Computed values

Q: What does PBEsol+SOC give for monoclinic VBr3 (vanadium(III) bromide) [#12] (moments aligned ferromagnetically)?
A: The net moment is 0.50 μB per atom.

Task: estimate the PBEsol result for monoclinic HfZr7Si8 [#8].
Answer: energy of formation -1.01 eV per atom